First-principles data

Compound  Case  Method  Remark  Desorption rate constant at 200 °C, log10(k/s⁻¹)  Desorption rate constant at 300 °C, log10(k/s⁻¹)  Desorption rate constant at 400 °C, log10(k/s⁻¹)
atomic Cl adsorbed on Ni(111)  -  detailed balance with unit sticking on r2SCAN+rVV10//rev-vdW-DF2  the same calculation in rev-vdW-DF2 missed its lab check on binding energies  -27.2  -19.9  -14.8
Rh(111) with adsorbed cyclo-CH₂CH₂CH₂CHCH  -  detailed balance with unit sticking on rev-vdW-DF2  this method missed its lab check on binding energies  2.2  4.8  6.7
SiBr₃Cl on the Mo/Si-terminated (110) surface of tetragonal MoSi₂  -  detailed balance with unit sticking on RPBE//rev-vdW-DF2  the same calculation in rev-vdW-DF2 missed its lab check on binding energies  7.6  9.1  10.2
Al(iPr-amd)(C2H5)2 adsorbed on Al/Co-terminated CoAl(110)  iPr-amd: N,N'-diisopropylacetamidinate  detailed balance with unit sticking on rev-vdW-DF2  this method missed its lab check on binding energies; some starts fell apart, so it may be short-lived  6.3  8.9  10.7
SiH₂Cl₂ on Si-terminated tetragonal WSi₂(112)  -  detailed balance with unit sticking on r2SCAN+rVV10//rev-vdW-DF2  the same calculation in rev-vdW-DF2 missed its lab check on binding energies  12.1  12.6  12.9
HMe-amd adsorbed on Al/Sc-terminated Al3Sc(111)  HMe-amd: N,N'-dimethylacetamidine  detailed balance with unit sticking on rev-vdW-DF2  this method missed its lab check on binding energies  1.7  4.8  6.9
surface-bound CH₃Cl on PtSi (011) in the b < a < c axis setting, Si-terminated  -  detailed balance with unit sticking on r2SCAN+rVV10//rev-vdW-DF2  the same calculation in rev-vdW-DF2 missed its lab check on binding energies  10.6  11.2  11.6
adsorbed SiHI₃ on Ni/Si-terminated NiSi(111)  -  detailed balance with unit sticking on rev-vdW-DF2  this method missed its lab check on binding energies  8.9  10.2  11.1
Al(CH₃CH(CH₂)CH₃)F₂* on Al-terminated RuAl(100)  -  detailed balance with unit sticking on r2SCAN+rVV10//rev-vdW-DF2  the same calculation in rev-vdW-DF2 missed its lab check on binding energies  -11.6  -6.4  -2.8
Rh(CH₂CHCH₂)₃* on the Si-terminated RhSi(011) surface (MnP structure type, axes b < a < c)  -  detailed balance with unit sticking on r2SCAN+rVV10//rev-vdW-DF2  the same calculation in rev-vdW-DF2 missed its lab check on binding energies  2.3  5.0  6.9
MoH2Cp2 adsorbed on Mo(321)  -  detailed balance with unit sticking on optB88-vdW//rev-vdW-DF2  the same calculation in rev-vdW-DF2 missed its lab check on binding energies  -29.7  -21.5  -15.8
SiH₂I₂ surface species on a NiSi₂(111) slab with silicon termination  -  detailed balance with unit sticking on rev-vdW-DF2  this method missed its lab check on binding energies  11.7  12.5  13.0